Computed values

We ran rev-vdW-DF2//r2SCAN+rVV10 on the etch step (*O)2SiF2 + HF(g) + HF(g) → (*O)SiF3 + *OH + HF(g) (HF breaking the Si-O back bond, with a second HF as the proton's relay; once the site has reacted with 1 HF) on amorphous SiO<sub>2</sub> slab with an areal density of 4.1 OH per nm² (Si site, starting bonds (Å): F 1.57, F 1.57, O 1.61, O 1.61, cell 1.45 nm²) (remark: not checked against measurements; one patch of a glass that a learned potential made; one site of one small amorphous model; the surface is metastable, as it has a lower form) and found that its co-adsorption energy of both molecules before reaction (negative if bound) is -1.19 eV, its energy of the separated products relative to the separated reactants is -0.50 eV, its E<sub>rxn</sub> at the best site found, isolated reactants to isolated products is -0.58 eV, its ΔE<sub>rxn</sub> (separated reactants → adsorbed products, before desorption) is -0.82 eV and its energy of the desorbed gaseous product relative to its adsorbed state is 0.31 eV.